DFT results

initially bare Si0.5Ge0.5(100), with buckled dimers (p(2×2)), after adsorbing 4.9 F per nm², 1.23 nm² cell
functional: r2SCAN+rVV10
remark: a rebuilt layer, which a real surface needn't reach; from a provisional projection; one random arrangement of the alloy
mean F-Si ICOHP (added F bonded to 1 Si): -8.39 eV
mean F-Si bond order ICOBI (added F bonded to 1 Si): 0.67

Si(111), Cl-capped at every top Si atom, with F in place of 7.8 Cl per nm², 1.15 nm² cell
functional: r2SCAN+rVV10
remark: from a provisional projection
mean F-Si ICOHP (added F bonded to 1 Si): -8.14 eV
mean F-Si bond order ICOBI (added F bonded to 1 Si): 0.67

initially clean β-Si3N4(10-10) with 2.3 N/nm² replaced by F (3 F per N), 1.32 nm² cell
functional: r2SCAN+rVV10
remark: a rebuilt layer, which a real surface needn't reach; from a provisional projection
mean F-Si ICOHP (added F bonded to 1 Si): -9.07 eV
mean F-Si bond order ICOBI (added F bonded to 1 Si): 0.68

α-quartz SiO2(0001) with 9.7 nm⁻² geminal silanols, after F substitution of 0.7 nm⁻² OH, 1.44 nm² cell
functional: r2SCAN+rVV10
remark: from a provisional projection
mean F-Si ICOHP (added F bonded to 1 Si): -8.74 eV
mean F-Si bond order ICOBI (added F bonded to 1 Si): 0.64

initially bare CoSi2(111), ending in a Si-Co-Si trilayer, after adsorbing 8.2 F per nm², 1.10 nm² cell
functional: r2SCAN+rVV10
remark: from a provisional projection
mean F-Si ICOHP (added F bonded to 1 Si): -8.18 eV
mean F-Si bond order ICOBI (added F bonded to 1 Si): 0.65

4H-SiC(0001), with one H on each top Si atom, after replacing 6.1 H per nm² by F, 0.98 nm² cell
functional: r2SCAN+rVV10
remark: from a provisional projection; on the hexagonally stacked one of this polytype's two terraces
mean F-Si ICOHP (added F bonded to 1 Si): -8.80 eV
mean F-Si bond order ICOBI (added F bonded to 1 Si): 0.67